We ran DFT-HSE06 on Pb4Mg2Nb3SbO20 [Pc, monoclinic] and found that its computed band gap is 0.8 eV.
We ran HSE06+D3 on ScClF2 [Cmcm] and found that its computed band gap is 5.6 eV.
When La5BiTi6Sb6O36 [C2] is calculated with DFT-HSE06, the computed band gap is 4.1 eV.
When AgAl5Se4S4 [F-43m] is calculated with DFT-HSE06, the computed band gap is 1.0 eV.
We ran DFT-HSE06 on cadmium iodide (CdI) [P-3m1, trigonal] and found that its computed band gap is 2.5 eV.
We ran r²SCAN+rVV10 on PbCdZn4BeIn8Se20 [P1, triclinic] and found that its computed band gap is 0.8 eV.
We ran DFT-HSE06 on Sc4MgAs4Te [P4/nmm, tetragonal] and found that its computed band gap is 0.0 eV.
When Th2SnO5 [P4/nmm] is calculated with DFT-r2SCAN, the computed band gap is 1.8 eV.